First-principles data

DD-PBE0 on HSE06 geometries gives As on Al's site in α-Al2O3 (space group R-3c) (charge -3, spin 1/2, about C1 symmetry, nucleus: Al with 6 O at 1.83 to 1.98 Å, 4.56 Å from the atom with the most spin) (remark: this charge is never the stable one; the isotropic part lacks core polarization) an isotropic ²⁷Al hyperfine coupling a of 21.5 MHz and an axial ²⁷Al hyperfine coupling b (A∥ = a + 2b) of 1.27 MHz. DD-PBE0 on HSE06 geometries predicts that C on N's site next to interstitial H in wurtzite AlN (space group P63mc) (charge -1, spin 1/2, about Cs symmetry, nucleus: Al with 3 N at 1.90 to 1.91 Å and 1 C at 1.91 Å, 2.31 Å from the atom with the most spin, mean of 2 alike) (remark: this charge is never the stable one; the isotropic part lacks core polarization) has an isotropic ²⁷Al hyperfine coupling a of 21.9 MHz and an axial ²⁷Al hyperfine coupling b (A∥ = a + 2b) of 2.54 MHz.